| crystal | space group | system | method | result |
|---|---|---|---|---|
| ordered AlP0.375As0.625 | Cm, #8 | Cm site ordering, fraction of unlike pairs = 54% | PET-MAD-S 1.6 (machine-learned potential) | formation energy -0.66 eV per atom |
| LaRu3Si2 | P6/mmm | - | DFT (PBEsol) | formation energy -0.65 eV per atom |
| InGa3As2Sb2 | Pm, #6 | under biaxial strain of -1% in the (001) plane | DFT (PBEsol) | energy relative to the unstrained cell 2.092 meV/atom; mean in-plane stress, positive in tension -1.184 GPa |
| ordered Hf0.875Zr0.125N | P-6m2, #187 | +2% equibiaxial strain in (10-10), other strain components zero | DFT (PBEsol) | mean distance to the nearest neighbour 2.260 Å; shortest distance from N to its first shell of neighbours 2.251 Å; longest distance from N to its first shell of neighbours 2.314 Å |